Calculated properties

Within rev-vdW-DF2, Hf(NH)Cl2 on Hf/N-terminated HfN(100) is found to have a d(Hf_ads–N_surf), shortest of 2.08 Å, a nearest-neighbor distance from adsorbate Hf to surface Hf of 3.05 Å, a d(Cl_ads–Hf_surf), shortest of 2.62 Å, a d(N_ads–Hf_surf), shortest of 2.16 Å, a longest hafnium-chlorine bond length in the adsorbate of 2.57 Å and a Hf-N bond length of the adsorbed species of 1.97 Å.